Simulation summary

Compound & Space group & Method & Result \\
\hline
NiAs-type chromium(II) telluride & - & r2SCAN with spin–orbit coupling & mL(Cr) with spins along the c direction 0.013 μ_B; mL(Te) with spins along the c direction 0.028 μ_B; μ_orb of Cr (spins ∥ a) 0.017 μ_B; μ_orb of Te (spins ∥ a) 0.026 μ_B \\
Mn2Pd9As & P4/mmm & r2SCAN with spin–orbit coupling & mL(Mn) with spins along the c direction 0.013 μ_B; μ_orb of Mn (spins ∥ a) 0.013 μ_B \\
In₂Cr₂TiS₆ & C2/m, No. 12 & r2SCAN with spin–orbit coupling & local orbital moment on Cr with [0.97 1 −0.71] as the spin quantisation axis -0.017 μ_B; local orbital moment on Cr with [1 −0.18 0.46] as the spin quantisation axis -0.016 μ_B \\
Fe₆Ge₂N & P4/mmm, No. 123 & r2SCAN with spin–orbit coupling & mL(N) with spins along the c direction 0.006 μ_B \\
Ni2In-type MnFeGe & P6₃/mmc, No. 194 & r2SCAN with spin–orbit coupling & mL(Mn) with spins along the c direction 0.028 μ_B; mL(Fe) with spins along the c direction 0.061 μ_B; μ_orb of Mn (spins ∥ a) 0.024 μ_B; μ_orb of Fe (spins ∥ a) 0.052 μ_B \\
TaMn₂Pt & P4/mmm, No. 123 & r2SCAN with spin–orbit coupling & mL(Mn) with spins along the c direction 0.033 μ_B; mL(Pt) with spins along the c direction 0.033 μ_B; μ_orb of Ta (spins ∥ a) -0.070 μ_B; μ_orb of Mn (spins ∥ a) 0.028 μ_B; μ_orb of Pt (spins ∥ a) 0.030 μ_B \\
CrNiRhPt & Pmmm & r2SCAN with spin–orbit coupling & orbital moment μL of Ni for b-axis magnetisation 0.044 μ_B; orbital moment μL of Rh for b-axis magnetisation 0.058 μ_B; mL(Ni) with spins along the c direction 0.032 μ_B \\
Fe14ZnGe & Cmmm & r2SCAN with spin–orbit coupling & mL(Zn) with spins along the c direction -0.003 μ_B; orbital moment μL of Zn for b-axis magnetisation -0.003 μ_B \\